DFT results

DFT (PBE) run on TiNbRu2 (Fm-3m), neutral Ti vacancy, 32-atom cell, from the pure elements finished: ΔEf = 1.71 eV
DFT (PBE) run on CSnTi2 MAX phase, Sb dopant on a Sn site, substituted fraction x = 1/8 finished: average DOS within approximately ±0.4 eV of the Fermi level = 0.506 states/eV per atom
SevenNet-0 (machine-learned potential) run on ZrNiSi2 (Pmn21) finished: isotropic shear modulus μ (Hill approximation) = 44.74 GPa, aggregate Young's modulus Y (VRH) = 121.9 GPa
MACE-MPA-0 (machine-learned potential) run on ordered PdPtSi1.5Ge0.5 (Pm, #6) finished: isotropic shear modulus μ (Hill approximation) = 57.01 GPa, aggregate Young's modulus Y (VRH) = 152.5 GPa, highest zone-center phonon frequency of the computed cell = 342.0 cm^-1, mixing enthalpy with respect to Pmc21 PdPtGe2 and Pmc21 PdPtSi2 = -2.000 meV per atom
r2SCAN meta-GGA run on NaNO2 (Imm2), (100) surface, 3.5 Å film finished: average nearest-neighbour interatomic distance = 1.520 Å, film thickness t from the outermost nuclear positions = 1.909 Å, shortest interatomic distance = 1.264 Å
PET-OMat-S (machine-learned potential) run on ordered Li2S0.5Se0.5 (R-3m, #166) finished: bulk modulus B = 38 GPa
HSE06@PBE run on Hf2Se6Zr (P-3m1, #164), neutral Hf antisite on the Zr site, 36-atom simulation cell finished: computed largest eigenvalue gap in the neighborhood of the Fermi level = 0.924 eV, computed energy gap between occupied and unoccupied states = 0.924 eV
PBE+D3 run on beta-indium(II) selenide (P63/mmc, #194), two-dimensional structure, 1-layer slab finished: ionization potential = 5.99 eV
DFT-LDA run on ordered Sn0.2Si0.8C (Imm2, #44) finished: hole effective mass (harmonic mean over directions) = 0.592 mₑ
rev-vdW-DF2 run on lead(II) oxalate (P-1, #2), two-dimensional structure, 1-layer slab finished: hole effective mass (harmonic mean over directions) = 2.236 mₑ
r2SCAN meta-GGA run on As4CsF13 (I-4, #82), O dopant on a F site (site 2 of 4), substituted fraction x = 1/26 finished: computed largest eigenvalue gap in the neighborhood of the Fermi level = 3.454 eV, computed energy gap between occupied and unoccupied states = 1.442 eV
DFT (PBE) run on Ru2TaTi (P4/mmm, #123), (1 1 0) slab, t_film = 4.3 Å finished: vacuum work function = 4.45 eV
PBE+D3(BJ) run on ordered LiZnAs0.75P0.25 (P-43m, #215) (remark: doubtful: it includes the strain energy of another functional's geometry) finished: mixing enthalpy with respect to F-43m LiZnP and F-43m LiZnAs = 3.244 meV per atom
PET-OMat-S+D3(BJ) (machine-learned potential) run on PtS4Sn (C2/m, #12) finished: isotropic shear modulus μ (Hill approximation) = 27.66 GPa, aggregate Young's modulus Y (VRH) = 68.55 GPa, Poisson's ratio from the Hill-averaged bulk and shear moduli = 0.239
HSE06@PBE run on plumbous bromide (P42/mnm, #136), (1 0 0) slab, t_film = 10.6 Å (remark: doubtful: the step to a band edge, which was taken from another method's bands, may not hold here) finished: electron affinity χ = 3.74 eV
DFT (PBEsol) run on In2NP (R3m), neutral P vacancy, 28-atom cell, from the pure elements finished: ΔEf = 0.30 eV